Calculated properties

1. amorphous In-Ga-Zn oxide (In:Ga:Zn = 3:1:1), O atom (neighbours Ga at 1.82 Å (which has 5 O), Zn at 1.93 Å (4 O), In at 2.11 Å (5 O); 2.78 Å from the defect) at an O vacancy (charge +2; the missing O was bonded to 2 In and 1 Zn; nearest metals In at 2.6 Å, In at 2.6 Å, Zn at 2.9 Å, Ga at 3.1 Å and In at 3.5 Å): HSE06 ΔSCF on r²SCAN geometries (remark: not checked against measurements; a learned potential made the glass; includes a lasting rearrangement of the glass; without the cell's charged background, about 0.2 eV higher per unit of positive charge) O 1s core-level binding energy shift relative to the O average in the defect-free film -0.34 eV
2. gallium zinc oxide (amorphous, 1 Ga per 2 Zn), O atom (neighbours Ga at 1.86 Å (which has 4 O), Ga at 1.88 Å (4 O), Zn at 2.11 Å (4 O); 2.46 Å from the defect) at interstitial H (charge -1; as H on metal; nearest metals Zn at 1.6 Å, Zn at 1.8 Å, Ga at 2.8 Å, Ga at 2.9 Å and Ga at 3.1 Å): r²SCAN ΔSCF (remark: not checked against measurements; a learned potential made the glass; usually not the lowest form at this charge; without the cell's charged background, about 0.2 eV higher per unit of positive charge) O 1s core-level binding energy shift relative to the O average in the defect-free film -0.12 eV
3. Al2O3 on InAs(001) (In-term.), O atom (bonded to 3 Al at 1.74 to 1.77 Å; 5.3 Å into the amorphous Al2O3 from the interface) in a stack: HSE06 ΔSCF (remark: atoms' shifts narrowly missed their lab check; one small model of the interface) oxygen 1s binding energy minus its average over the interior of the amorphous Al2O3 layer 0.69 eV
4. amorphous InGaZnO4 (cooled at 270 K/ps), O atom (neighbours Ga at 1.87 Å (which has 4 O), Zn at 2.04 Å (3 O), Zn at 2.06 Å (4 O), In at 2.18 Å (6 O); 2.69 Å from the defect) at interstitial H (charge -1; as H on metal; nearest metals Zn at 1.6 Å, Zn at 2.0 Å, In at 2.7 Å, Ga at 2.8 Å and Zn at 3.1 Å): r²SCAN ΔSCF (remark: not checked against measurements; a learned potential made the glass; usually not the lowest form at this charge; includes a lasting rearrangement of the glass; without the cell's charged background, about 0.2 eV higher per unit of positive charge) O 1s core-level binding energy shift relative to the O average in the defect-free film -0.13 eV
5. tetragonal strontium titanium trioxide, H_i center, charge +1, atom: O with 1 H at 0.97 Å, 2 Ti at 2.11 Å and 4 Sr at 2.65 to 3.03 Å, 1.0 Å from the defect: r²SCAN ΔSCF (remark: such values missed their lab check) ΔE_B(O 1s) relative to the same site in the perfect lattice 2.15 eV, O 1s core-level binding energy shift relative to the average over O sites in the perfect crystal 2.14 eV, initial-state O 1s binding-energy shift with respect to the corresponding site in the pristine crystal 1.20 eV, final-state contribution to the O 1s core-level shift relative to the same site in the perfect crystal 0.95 eV
6. SiO2 film on the Si(001) substrate in model 3, O atom (bonded to 2 Si at 1.61 to 1.62 Å with an angle of 136°; 5.3 Å into the amorphous SiO2 from the interface) in a stack: HSE06 ΔSCF (remark: atoms' shifts narrowly missed their lab check; one small model of the interface) oxygen 1s binding energy minus its average over the interior of the amorphous SiO2 layer -0.04 eV
7. amorphous In-Ga-Zn-O (In:Ga:Zn = 2:2:1), O atom (of a hydroxyl; neighbours Ga at 1.97 Å (which has 5 O), Ga at 1.99 Å (5 O), Zn at 2.37 Å (5 O); H at 0.990 Å; 0.99 Å from the defect) at interstitial H (charge +1; as a hydroxyl; nearest metals Ga at 2.3 Å, Ga at 2.5 Å, Ga at 2.5 Å, In at 2.6 Å and Zn at 3.0 Å): HSE06 ΔSCF on r²SCAN geometries (remark: a learned potential made the glass; without the cell's charged background, about 0.2 eV higher per unit of positive charge) O 1s core-level binding energy shift relative to the O average in the defect-free film 1.58 eV
8. amorphous Al2O3 on amorphous InGaZn4O7, O atom (bonded to 1 H at 0.98 Å and 2 Al at 1.82 to 1.91 Å; bonded to the added H; 1.8 Å into the amorphous Al2O3 from the interface) at an O vacancy with added 2 H (charge +4; 1.6 Å into the amorphous Al2O3 from the interface) in a stack: r²SCAN ΔSCF on HSE06 geometries (remark: atoms' shifts narrowly missed their lab check; one small model of the interface; includes a wider rearrangement of the stack; atoms move off their sites; the passivant doesn't stay bonded at the defect) O 1s core-level shift relative to the same atom in the defect-free structure 4.27 eV
9. amorphous In-Ga-Zn-O (In:Ga:Zn = 10:1:1), O atom (neighbours In at 2.11 Å (which has 6 O), In at 2.13 Å (4 O), In at 2.18 Å (6 O), In at 2.26 Å (5 O); 2.7 Å from the defect) at an O vacancy holding two H (charge 0; as two H on metals; the missing O was bonded to 4 In; nearest metals In at 2.1 Å, In at 2.2 Å, In at 2.3 Å, In at 2.3 Å and In at 3.4 Å): HSE06 ΔSCF on r²SCAN geometries (remark: not checked against measurements; a learned potential made the glass) O 1s core-level binding energy shift relative to the O average in the defect-free film 0.11 eV
10. amorphous ZrO2 sandwiched between TiN(001) electrodes with 5.2 additional O atoms/nm², O atom (bonded to 2 Ti at 1.88 to 2.13 Å and 2 Zr at 2.31 to 2.68 Å; 1.8 Å into the amorphous ZrO2 from the electrode's outer plane) in a stack: LAK ΔSCF on r²SCAN geometries (remark: atoms' shifts narrowly missed their lab check; one small model of the interface; the shift's zero is unsure by a few tenths of an eV) O 1s core-electron binding energy shift (ΔCEBE), zeroed at the mean for amorphous ZrO2 lying 3 to 5.5 Å from the metal -0.68 eV
11. bare Mo(110) slab, O atom (bonded to 3 Mo of the surface) of reacted N2O (split into N2 (on Mo) and O (on Mo)), surface coverage 0.89 nm⁻²: r²SCAN ΔSCF on r²SCAN+rVV10 geometries (remark: not checked against measurements; other products may be lower) ΔE_B(O 1s) relative to N-bonded O in N2O gas with the surface's pre-adsorption work function added -6.96 eV, initial-state contribution to the O 1s core-level shift relative to O bonded to N in gas-phase N2O, with the work function of the adsorbate-free surface added -1.74 eV, final-state component ΔE_final of the O 1s shift from O bonded to N in N2O gas, after addition of the work function of the surface without adsorbate -5.22 eV
12. c-diindium trioxide, Ir_In center, charge 0, on the In site with 6 O at 2.18 Å, atom: O with 1 Ir at 2.09 Å and 3 In at 2.16 to 2.22 Å, 2.1 Å from the defect: PBEsol ΔSCF on r²SCAN geometries (remark: such values missed their lab check) O 1s core-electron binding energy shift (ΔCEBE) relative to the pristine lattice 0.23 eV
13. silanol-terminated SiO2 (α-cristobalite, (101) face) with 4.9 single ≡Si–OH sites per nm², O atom (in C2F3O2; bonded to C; accepting an H bond from O) of the adsorbed product of the step OH* + CF3COOH → O2CCF3* + H2O, surface coverage 0.61 nm⁻²: HSE06 ΔSCF on r²SCAN+rVV10 geometries (remark: not checked against measurements; the product may have lower forms) ΔE_B(O 1s) relative to C-bonded O in CF3COOH gas -0.83 eV
14. bare W(110), O atom (in CO; bonded to C, and to W of the surface) of reacted tricarbonyl(1,3-cyclohexadiene)ruthenium (split into C8H8O2Ru (on W) and CO (on W)), coverage 0.88 per nm²: PBEsol ΔSCF on r²SCAN+rVV10 geometries (remark: not checked against measurements; other products may be lower) core-level O 1s binding-energy shift (relative to O bonded to C in gaseous Ru(chd)(CO)3, after adding the adsorbate-free surface's work function) -3.11 eV
15. TiN(001)/m-HfO2(010)/TiN(001) stack, added O atom (bonded to 5 Ti at 2.12 to 2.22 Å; in the electrode's outer plane) at O on N's site (in the electrode's outer plane) in a stack: PBEsol ΔSCF on r²SCAN geometries (remark: atoms' shifts narrowly missed their lab check; one small model of the interface; the stack has a lower, rebuilt form; the shift's zero is unsure by a few tenths of an eV) O 1s XPS chemical shift relative to the average binding energy 3–5.5 Å from the metal electrode in defect-free monoclinic HfO2(010) -0.39 eV, initial-state term of ΔE_B(O 1s) relative to the mean E_B at 3–5.5 Å from the metal in defect-free monoclinic HfO2(010) 0.44 eV, total minus initial-state O 1s binding-energy shift, both referenced to the average 3–5.5 Å from the metal in monoclinic HfO2(010) without the defect -0.83 eV
16. Al2O3/Al0.25Ga0.75N(0001) interface, O atom (bonded to 1 Al at 1.87 Å and 2 Ga at 1.96 to 2.01 Å; 0.1 Å from the defect's centre; 1.5 Å into the Al0.25Ga0.75N from the interface at the Ga face (0001) of Al0.25Ga0.75N) at an N vacancy (charge +1; 1.5 Å into the Al0.25Ga0.75N from the interface at the Ga face (0001) of Al0.25Ga0.75N) in a stack: PBEsol ΔSCF on HSE06 geometries (remark: atoms' shifts narrowly missed their lab check; one small model of the interface; the glass has partly ordered; includes a wider rearrangement of the stack; atoms move off their sites) O 1s core-level shift relative to the same atom in the defect-free structure 0.40 eV, O 1s initial-state shift referenced to the same atom without the defect 1.10 eV, O 1s chemical shift due to final-state effects, relative to the same atom in the defect-free system -0.70 eV